| Formula | Case | Theory | Remark | Band position (harmonic approximation) [1/cm] |
|---|---|---|---|---|
| β-Si3N4(0001) with 6.0 NH2 and 6.0 NH per nm² | band of the wag of NH2 bonded to Hf and Si (the 3rd highest in wavenumber of 3 such; one mode per cell) at the reacting site before the step N-HfCl3* + NH3 → N-HfCl2(NH2)* + HCl (earlier: HfCl4 binds at N-H and loses Cl as HCl), 1.5 nm² cell | rev-vdW-DF2 | such values missed their lab check in r2SCAN+rVV10; less sure, as it couples to atoms that were held | 721 |